DFT results

When orthorhombic Pd2PtBi [Pmma] is calculated with r2SCAN, the D(E_F) is 0.39 per eV per atom.
We ran r2SCAN on monoclinic Cs2Rb2P2O7 [C2/m] and found that its d_NN(P–O) is 1.52 Å, its d_NN(Rb–O) is 2.81 Å and its d_NN(Cs–O) is 3.09 Å.